Computed values

CH₃C(C)CH(ads) on Mo(110) by optB88-vdW//rev-vdW-DF2 (remark: the same calculation in rev-vdW-DF2 missed its lab check) -> formation energy (against CH4(g) and H2(g)) 2.57 eV
atomic Sc adsorbed on Al/Sc-terminated Al3Sc(111) precovered with 12.1 N per nm², lateral cell area: 1.16 nm² by r2SCAN+rVV10//rev-vdW-DF2 (remark: the same calculation in rev-vdW-DF2 missed its lab check on clean surfaces; the surface itself rearranges; the layer rearranges into a higher form than its reference, and a lower one may exist; the layer has a lower arrangement that the search missed; may include a further rebuilding of the surface) -> formation energy (against Sc(s)) -2.28 eV, change in adsorption energy from the clean surface (positive if weaker) -2.68 eV
atomic Si adsorbate/Ru(101̄1) system by RPBE//rev-vdW-DF2 (remark: the same calculation in rev-vdW-DF2 missed its lab check) -> formation energy (against SiH4(g) and H2(g)) -1.67 eV
N_O in a-InGaZnO₄, EF at the CB minimum, chemical potentials set to half the N₂ and O₂ energies, oxygen site previously 1.84 Å from Ga, 1.96 Å from Zn and 2.19 Å from In by HSE06 (relaxed in HSE06) (remark: a learned potential made the glass; not checked against measurements, and a related check on crystals missed; one site in one model) -> formation energy (charge 0) 4.45 eV
CHCH2CH2C adsorbed on Ir(211) by RPBE//rev-vdW-DF2 (remark: the same calculation in rev-vdW-DF2 missed its lab check) -> formation energy (against CH4(g) and H2(g)) 3.79 eV
cyclo[C(CHCH)CCHCHCH](ads) on Rh(211) by RPBE//rev-vdW-DF2 (remark: the same calculation in rev-vdW-DF2 missed its lab check) -> formation energy (against CH4(g) and H2(g)) 9.04 eV
an N vacancy near the interface of Si2N2O on Si(001), 2.6 Å into the amorphous Si2N2O from interface 2, at a site bonded to 3 Si, Fermi level at the VBM of Si, against N2 molecules by r²SCAN (remark: one site in one model; the defect moves or rebonds away from this site; a lower state of another sort isn't counted; not checked against measurements) -> formation energy (charge 0) 3.57 eV, formation energy (charge -1) 4.72 eV